First-principles data

With r²SCAN+U+rVV10, we obtain for TiSbP₃O₁₂ (R3̄, No. 148) a crystal density of 3.44 g/cm³ and a ΔE vs. competing phases of -4 meV/atom. Calculations on L12 Al₃Y with LDA yield a crystal density of 3.85 g/cm³, a ΔE vs. competing phases of 6 meV/atom and a Fermi-level density of states of 0.29 per eV per atom. As measured, Al3Y (hexagonal, high-temperature) has a density of 3.6 g/cm³. Calculations on the barium cadmium telluride Ba₂CdTe₃ (Pnma, No. 62) with r²SCAN+rVV10 yield a crystal density of 5.70 g/cm³, a ΔE vs. competing phases of -7 meV/atom and a cohesive energy E_c of 3.80 eV per atom. With r²SCAN+rVV10, we obtain for Li4Sn (R-3m) a crystal density of 2.73 g/cm³, a ΔE vs. competing phases of 15 meV/atom, a cohesive energy E_c of 2.37 eV per atom and a Fermi-level density of states of 0.19 per eV per atom. Calculations on KIr6GeAs3 (P-6m2) with r²SCAN yield a crystal density of 14.14 g/cm³, a cohesive energy E_c of 5.29 eV per atom and a Fermi-level density of states of 0.38 per eV per atom. Calculations on the hafnium titanium oxide HfTiO₄ (P1̄, No. 2) with r²SCAN yield a crystal density of 7.40 g/cm³, a ΔE vs. competing phases of 16 meV/atom and a cohesive energy E_c of 7.28 eV per atom. As measured, HfTiO4 (Pbcn) has a density of 7.21 g/cm³. Calculations on RbAgHfTe3 (Cmcm) with r²SCAN+rVV10 yield a crystal density of 6.71 g/cm³, a ΔE vs. competing phases of 41 meV/atom and a cohesive energy E_c of 3.90 eV per atom. With r²SCAN, we obtain for Ni₂CuAl intermetallic (P4/mmm, No. 123) a crystal density of 7.68 g/cm³, a ΔE vs. competing phases of 6 meV/atom, a cohesive energy E_c of 4.58 eV per atom and a Fermi-level density of states of 0.28 per eV per atom. With r²SCAN, we obtain for Fe₄Ni₅Al₁₀ intermetallic (I4/m, No. 87) a crystal density of 5.60 g/cm³, a ΔE vs. competing phases of 29 meV/atom, a cohesive energy E_c of 4.57 eV per atom and a Fermi-level density of states of 0.37 per eV per atom. With r²SCAN, we obtain for CdSr₃NaAsS₃ (R3m, No. 160) a crystal density of 3.98 g/cm³, a ΔE vs. competing phases of 42 meV/atom and a cohesive energy E_c of 3.91 eV per atom. With r²SCAN+rVV10, we obtain for the mercury zinc tin phosphide HgZnSn₂P₄ (I4̄, No. 82) a crystal density of 5.50 g/cm³, a ΔE vs. competing phases of 25 meV/atom and a cohesive energy E_c of 3.07 eV per atom. With r²SCAN+U, we obtain for NiMn2TiO6 (R-3) a crystal density of 5.08 g/cm³ and a ΔE vs. competing phases of 28 meV/atom. With r²SCAN, we obtain for SrRh2P4 (I4/mmm) a crystal density of 5.39 g/cm³, a ΔE vs. competing phases of 67 meV/atom, a cohesive energy E_c of 4.61 eV per atom and a Fermi-level density of states of 0.36 per eV per atom. Calculations on the hafnium nitride Hf₉N₁₀ (C2/m, No. 12) with r²SCAN yield a crystal density of 12.68 g/cm³, a ΔE vs. competing phases of 18 meV/atom, a cohesive energy E_c of 7.43 eV per atom and a Fermi-level density of states of 0.23 per eV per atom. With HSE06, we obtain for Ca3V12O29(BO3) (P1) a crystal density of 3.42 g/cm³ and a ΔE vs. competing phases of 47 meV/atom. Calculations on the rhodium bismuth antimonide Rh₂BiSb (P2₁/m, No. 11) with r²SCAN+D4 yield a crystal density of 11.49 g/cm³, a ΔE vs. competing phases of 8 meV/atom and a Fermi-level density of states of 0.47 per eV per atom. With r²SCAN+rVV10, we obtain for Rb₂As₂P (Fmmm, No. 69) a crystal density of 3.49 g/cm³, a ΔE vs. competing phases of 20 meV/atom and a cohesive energy E_c of 2.79 eV per atom. With r²SCAN+rVV10, we obtain for LaIr3B2 (P6/mmm) a crystal density of 14.82 g/cm³, a cohesive energy E_c of 7.31 eV per atom and a Fermi-level density of states of 0.306 per eV per atom. Calculations on the potassium titanium niobium nitride KTi₂NbN₄ (P2₁/m, No. 11) with r²SCAN yield a crystal density of 5.12 g/cm³, a ΔE vs. competing phases of 97 meV/atom, a cohesive energy E_c of 5.85 eV per atom and a Fermi-level density of states of 0.25 per eV per atom. Calculations on Cu3Cd2Ga (P63/mmc) with r²SCAN yield a crystal density of 9.06 g/cm³, a ΔE vs. competing phases of 11 meV/atom, a cohesive energy E_c of 2.85 eV per atom and a Fermi-level density of states of 0.18 per eV per atom. Calculations on the lanthanum yttrium cadmium selenide LaYCdSe₄ (Imma, No. 74) with r²SCAN+rVV10 yield a crystal density of 5.15 g/cm³, a ΔE vs. competing phases of 83 meV/atom and a cohesive energy E_c of 4.72 eV per atom. With r²SCAN+rVV10, we obtain for the lanthanum cobalt silicide La₂CoSi (R3m, No. 160) a crystal density of 5.62 g/cm³, a ΔE vs. competing phases of 75 meV/atom, a cohesive energy E_c of 4.98 eV per atom and a Fermi-level density of states of 0.75 per eV per atom. With r²SCAN, we obtain for ZrSi₂N₄ (P3̄m1, No. 164) a crystal density of 4.28 g/cm³, a ΔE vs. competing phases of 258 meV/atom and a cohesive energy E_c of 6.07 eV per atom. Calculations on the magnesium beryllium carbide Mg₂Be₈C₅ (I4/mmm, No. 139) with r²SCAN yield a crystal density of 2.61 g/cm³, a ΔE vs. competing phases of 82 meV/atom and a cohesive energy E_c of 4.93 eV per atom.